Calculated properties

BEEF-vdW on rev-vdW-DF2 geometries gives an ordered monolayer of the phosphonic acid C10H6F17O3P (R-PO(OH)2 → RPO3H* + ½ H2, R = 1H,1H,2H,2H-perfluorodecyl) on (111) face of bare nickel (remark: this kind of calculation missed its lab check) a most favourable monolayer density in terms of energy per molecule (of 2.4, 2.75 and 3.21) of 3.21 molecules/nm².
PBEsol on r²SCAN geometries gives Na migration by the vacancy mechanism in Ni2Al3 (P-3m1) (on Al's site, paired with a vacancy of Al, rich limits set by the pure elements or spontaneous vacancies, ignoring other compounds) (remark: the same calculation in r2SCAN missed its lab check; an upper bound; diffusion in real samples may be far faster) a diffusion activation energy at the equilibrium vacancy concentration under Ni-rich conditions of 2.69 eV and a diffusion activation energy at the equilibrium vacancy concentration under Al-rich conditions of 3.73 eV.
r²SCAN+rVV10 gives the band of the bend of CH bonded to two C and Ru (mixed with the C-C stretch of CH bonded to two C and Ru; the 2nd highest in wavenumber of 7 such; one mode per cell) at the reacting site after the step RuCp2 → C10H9Ru* + H* (RuCp2 dissociates at a C-H bond of a ring) on (2×2)-O/Ir(111), 0.25 ML in fcc hollow sites (cell area 1.0 nm²) (remark: the product may have lower forms) a contrib. of named motion to band of 61 %.
PBEsol predicts that the band of the Mo-N stretch of N bonded to Mo and Si (mixed with the Si-N stretch of N bonded to Mo and Si; twist of NH2 bonded to two Si; one mode per cell) at the reacting site before the step N-MoF5* + N2H4 → N-MoF4(NHNH2)* + HF (earlier: MoF6 binds at N-H and loses F as HF; one surface proton had also moved) on β-Si$_3$N$_4$(0001) with NH$_2$ and NH coverages of 6.0 and 6.0 nm⁻² (cell area 1.5 nm²) (remark: such values missed their lab check in r2SCAN+rVV10) has an ω$_{harm}$ of 1071 1/cm.
HSE06 on r²SCAN geometries gives an H atom (of a hydroxyl; nearest O at 0.981 and 1.77 Å; its O has Ga at 1.88 Å (which has 4 O), Zn at 1.94 Å (4 O)) at interstitial H (charge +1; as a hydroxyl; nearest metals Zn at 2.3 Å, Zn at 2.3 Å, Ga at 2.4 Å, Zn at 2.5 Å and Ga at 3.0 Å) in amorphous gallium-zinc oxide (1:1 Ga:Zn) (remark: such values missed their lab check, which had only other elements; a learned potential made the glass) a ²H NMR quadrupolar coupling parameter C_Q of 0.236 MHz and a η (EFG) of 0.07.
HSE06 ΔSCF on r²SCAN geometries predicts that Br on Te's site in zinc-blende CdTe (F-43m) (charge +1, atom: Te with 4 Cd at 2.80 to 2.86 Å, 4.6 Å from the defect) (remark: such values missed their lab check, which had only other elements) has a Te 3d binding energy shift with respect to the pristine bulk of 0.31 eV.
r²SCAN predicts that an In atom (bonded to 5 O and 1 H; to 6 O without the defect; 2.19 Å from the defect) at an O vacancy holding two H (charge 0; as two H on metals; the missing O was bonded to 1 Ga and 3 Zn; nearest metals Zn at 1.9 Å, Zn at 2.0 Å, Zn at 2.5 Å, Ga at 3.2 Å and Zn at 3.3 Å) in amorphous multicomponent oxide with In, Ga and Zn cations in a mole ratio of 2:1:3 (remark: such values missed their lab check, which had only other elements; a learned potential made the glass) has an indium-115 quadrupolar coupling C_Q of -318 MHz and a η (EFG) of 0.84.
r²SCAN predicts that Er substituting for Hf (Er$_{\mathrm{Hf}}$) in monoclinic hafnia (net charge -1 e) has a separation between the erbium atom and each of its 2 nearest oxygen atoms of 2.15 Å, an Er–O stretching force constant for the 2 nearest O neighbors of 6.3 eV/Å², a 3rd shortest Er–O interatomic distance of 2.22 Å, a k$_{stretch}$(Er–O) for the 3rd nearest O of 4.5 eV/Å², an Er–O distance (4th nearest O atom) of 2.25 Å and a spring constant along the line from erbium to the 4th closest oxygen atom of 3.2 eV/Å².
HSE06 at r²SCAN's lattice gives a complex of the N self-interstitial and Y substituting for Al (N$_{\mathrm{i}}$–Y$_{\mathrm{Al}}$) in 2H-aluminum nitride (charge state +2, C1 symmetry) a bond length r(N–N) in the defect center of 1.184 Å.
LDA predicts that polar orthorhombic (Pca21) HfO$_2$ with Sc on 6.25% of the cation sites and V on 6.25% of the cation sites (zero external stress, single Hf$_{28}$Sc$_2$V$_2$O$_{64}$ SQS cell, lowest-lying free (unconstrained) switching path found, 32-f.u. cell) (remark: not checked against measurements) has a polarisation switching barrier of 35.4 meV per formula unit.
r²SCAN+rVV10 predicts that a wurtzite Al$_{0.67}$Sc$_{0.33}$N(0001) capacitor with Ru(0001) electrodes under short-circuit boundary conditions (8 cation planes thick, ordered alloy with zigzag chains of the rarer cation, hcp Ru strained to fit the film, abrupt single-domain model, with 1 N added for each outermost cation at its top interface, polarized away from the top interface, at the interface that the polarization points away from) (remark: not checked against measurements) has an interface distance d from the film's terminal cations to the electrode's first atomic layer of 3.51 Å, a first-layer buckling of the electrode of 0.21 Å, a Bader charge summed over the near half of the electrode, per interface area of 6.37 e/nm², an average atoms-in-molecules (AIM) charge q(N) of the film's outermost nitrogen of -1.19 e and a height of the film's outermost N atom relative to its last cation plane of 2.45 Å.
G0W0@ωB97X-D3(BJ)//ωB97X-D3(BJ) gives gaseous MoPhCl5 (name: pentachloro(phenyl)molybdenum) (remark: not checked against measurements) an electron binding energy of occupied level 7, numbered downward from the highest with degenerate levels taken together of 11.4 eV, an electron binding energy of occupied level 8, numbered downward from the highest with degenerate levels taken together of 12.0 eV, an electron binding energy of occupied level 9, numbered downward from the highest with degenerate levels taken together of 12.6 eV, an electron binding energy of occupied level 10, numbered downward from the highest with degenerate levels taken together of 12.8 eV, an electron binding energy of occupied level 11, numbered downward from the highest with degenerate levels taken together of 12.9 eV and an electron binding energy of occupied level 12, numbered downward from the highest with degenerate levels taken together of 13.6 eV.